| Crystal | Space group | System | Functional | Remark | Electron affinity χ [eV] | experimental value |
|---|---|---|---|---|---|---|
| SnSi2Ge3 (010) surface | Imm2, #44 | 6.1 Å film with H-terminated surfaces | HSE06@PBE | - | 3.16 | - |
| zinc blende gallium arsenide (110) surface | F-43m, #216 | 12.1 Å slab | r²SCAN | - | 3.97 | electron affinity 4.07 eV (single crystal, (110) face, photoelectric threshold minus gap) |
| Sb4SeSTe4 | Pm, #6 | two-dimensional crystal, 1 layer thick | HSE | doubtful | 4.18 | - |
| Mg3ZnO4 (010) surface | C2/m, #12 | 4.5 Å slab | HSE06@PBE | - | 3.30 | - |
| Cu2InAlO4 | C2/m | (010) surface, 7.7 Å film | RPBE | - | 4.18 | - |
| InAl3N4 (010) surface | Cm, #8 | 8.0 Å slab | LDA | - | 4.15 | - |
| InGaAlN3 (010) surface | Cm, #8 | 9.7 Å slab | GGA-PBE | - | 4.22 | - |
| InGaO3 | R-3 | (0001) surface, 18.8 Å film | GGA-PBE | - | 4.38 | - |
| InAl4P5 (11-20) surface | R3m, #160 | 3.9 Å slab | GGA-PBEsol | - | 3.81 | - |
| AlB2N3 | Cm | (010) surface, 6.6 Å film | HSE06@PBE | - | 2.48 | - |
| Mg2Cl3Br | P-6m2 | (11-20) surface, 6.5 Å film | HSE03 | - | 3.32 | - |
| silica (SiO2) | - | thin (0001)-oriented layer, about 9 Å thick, with sulfur in place of the outermost oxygen | GGA-PBE | - | 4.25 | - |